DFT-r2SCAN run on low-density amorphous InGaZnO4 (5.53 g/cm³), O atom (bonded to 2 In and 2 Ga; 2.89 Å from the defect) at an O vacancy (charge +2; the missing O was bonded to 3 In and 1 Ga; nearest metals In at 1.7 Å, Ga at 2.5 Å, In at 2.5 Å, In at 2.6 Å and Zn at 3.0 Å) (remark: such values missed their lab check; a learned potential made the glass; includes a lasting rearrangement of the glass) finished: quadrupole coupling C_Q of ¹⁷O = 3.35 MHz, field-gradient asymmetry η = 0.28